Computed values

formula & space group & method & remark & result & experiment \\
\hline
Sr₂ZnAl₃ & Pmm2 & r2SCAN & - & absorptive part of the interband relative permittivity at 3 eV 13; absorptive part of the interband relative permittivity at 5 eV 4.1 & - \\
Cr6RhIr5 & Immm & r2SCAN & - & g(EF) 1.24 per eV per atom & - \\
ScSbO₃ & C2/c & r2SCAN shifted to the HSE06 gap & - & b-axis refractive index at 589 nm 2.16; principal index of refraction at λ = 589 nm with vibration direction 46° from c 2.25; index of refraction at 29° to the a-axis for a wavelength of 589 nm 2.27 & - \\
ZnBeTe₂ & Cm & HSE06 & - & computed energy band gap 2.59 eV & - \\
MnIrSi & P6̄2m & r2SCAN & - & per-atom electron population of the occupied Mn(3d) states 5.6; occupied Mn 3d band center relative to the Fermi level -3.14 eV; per-atom electron population of the occupied Ir(5d) states 8.2; occupied Ir 5d band center relative to the Fermi level -3.61 eV; per-atom electron population of the occupied Si(3p) states 3.1; occupied Si 3p band center relative to the Fermi level -4.60 eV & - \\
Ca₃Cu₂Ga₃ & Cmcm & r2SCAN & - & 450 nm reflectance 55 %; 550 nm reflectance 62 %; 633 nm reflectance 61 %; 650 nm reflectance 61 % & - \\
YAgAu₂Al₂ & P3̄m1 & r2SCAN & - & average volume per atom 19.0 Å3/atom & - \\
MgGeO₃ & P2₁/m & r2SCAN+rVV10 shifted to the HSE06 gap & - & principal index of refraction at λ = 589 nm with vibration direction 17° from c 1.70; index of refraction at 26° to the a-axis for a wavelength of 589 nm 1.71; b-axis refractive index at 589 nm 1.73 & MgGeO3 (phase not stated): refractive index = 1.759 (at 589 nm, greatest principal value) \\
Sm₂Mo₂O₇ & I4₁/a & r2SCAN+U & - & Nv at room temperature 1.8e+20 per cm³; splitting between the top valence band and the next same-spin band 0.04 eV; energy offset to the valence-band maximum of the other spin channel 2.06 eV & - \\
PdAuSe₄ & C2/m & r2SCAN & - & worst-axis resistivity scaling figure of merit ρ0 × λ 37.3 ×10⁻¹⁶ Ω m² & - \\
Ti3TeCl7 & P3m1 & r2SCAN+U+rVV10 & - & principal EFG component Vzz at the Ti site 7.23 ×10²¹ V/m²; η of the EFG at Ti 0.13; absolute value of eQV_zz/h at the titanium nucleus 43.2 MHz; frequency of the uppermost Ti NQR line 9.24 MHz; principal EFG component Vzz at the Te site -8.31 ×10²¹ V/m²; η of the EFG at Te 0.00 & - \\
Mg₃Hf₂NbN₆ & C2/m & r2SCAN & metallic, and in good metals electrons carry most of the heat & bulk modulus divided by modulus of rigidity 1.37; longitudinal wave speed cL 7.26 km s⁻¹; transverse acoustic velocity 4.42 km s⁻¹; average sound speed v_avg 4.88 km s⁻¹; θ_Debye 655 K; κL,min 1.8 W/m·K & - \\
Nd₃EuO₄Cl₄ & Pmm2 & HSE06 & 4f levels left out & computed smallest valence-to-conduction band separation at the same k-point 2.86 eV & - \\
La₈AsTe₄S₃ & R3̄m & r2SCAN+rVV10 & - & absolute value of eQV_zz/h at the sulfur nucleus 0.454 MHz; frequency of the uppermost S NQR line 0.238 MHz & - \\
EuAlB₃O₇ & Cmme & r2SCAN & - & absolute value of eQV_zz/h at the aluminum nucleus 14.6 MHz; frequency of the uppermost Al NQR line 4.24 MHz & - \\
Tl₃FeF₆ & P2₁/c & r2SCAN+U & - & per-atom electron population of the occupied Tl(6s) states 1.8; occupied Tl 6s band center relative to the valence band maximum -2.17 eV; per-atom electron population of the occupied Tl(6p) states 0.5; occupied Tl 6p band center relative to the valence band maximum -3.07 eV; per-atom electron population of the occupied Fe(3d) states 5.5; occupied Fe 3d band center relative to the valence band maximum -5.70 eV & - \\